FeCr2S4 (C2/m): theory against experiment

### Density
| source | value | notes |
|---|---|---|
| PBEsol | 5.299 g/cm³ | calculated |
| PBE | 4.6 g/cm³ | calculated |
| r2SCAN | 5.04 g/cm³ | calculated |
| experiment | 4.09 g/cm³ | zolenskyite |
| experiment | 4.19 g/cm³ | Cr3S4 type |